[r²SCAN] gallium nitride (GaN), Ca_{Ga}–Be_{Ga} complex, net spin 1 μB at charge +1 and 0 μB at charge 0 (remark: one charge would lose its carrier to a band): configuration coordinate displacement ΔQ for the +1/0 transition = 1.88 amu^½ Å, ΔR_max between charge states +1 and 0 = 0.17 angstrom